Simulation summary

- F-covered anatase TiO2(101) surface with 5.2 nm⁻² terminal and 5.2 nm⁻² bridging F, surface F atom (bonded to Si of the adsorbate; 1.3 Å above the adsorbate-free surface's top heavy atom) beside reacted SiH2I2 (split into FH2ISi (with F from the slab, with no bond to the surface) and I (on Ti)), adsorbed at a surface density of 0.86 × 10¹⁴ per cm²: r2SCAN on r2SCAN+rVV10 geometries (remark: other products may be lower) Bader charge of F (ground state) -0.84 e, Bader charge of F (with the core hole, counting its charge) -0.02 e
- hydroxylated (010) surface of β-Ga2O3 with OH densities of 5.8 nm⁻² (terminal) and 5.8 nm⁻² (bridging), F atom (in F6Mo; bonded to Mo; one of 4 alike) of reacted MoF6 (split into F5MoO (with O from the slab, on Ga) and F (on Ga)), adsorbed at a surface density of 0.73 × 10¹⁴ per cm²: r2SCAN on r2SCAN+rVV10 geometries (remark: other products may be lower) Bader charge of F (ground state) -0.57 e, Bader charge of F (with the core hole, counting its charge) 0.06 e, adsorbate's gain of Bader electrons with the core hole (which overstates the charge transfer) 0.23, range of the initial-state F 1s shifts over the like atoms (highest less lowest) 0.28 eV
- Si0.5Ge0.5(100), with OH on each dimer's Si and H on its Ge, on alternate sides of the row, F atom (in F6Mo; bonded to Mo; accepting an H bond from O; one of 5 alike) of reacted MoF6 (split into F5Mo (on Ge) and F (on Si)), coverage 0.82 per nm²: r2SCAN on r2SCAN+rVV10 geometries (remark: one random arrangement of the alloy; other products may be lower; less sure, as electrons probably drifted into a level that the hole pulls down) Bader charge of F (with the core hole, counting its charge) 0.00 e, adsorbate's gain of Bader electrons with the core hole (which overstates the charge transfer) 0.48
- Ta4N3 (I4/mmm), interstitial F, most stable site, F next to 5 Ta and 3 N: r2SCAN Bader charge of F -0.85 e, Bader volume of F 8.3 Å³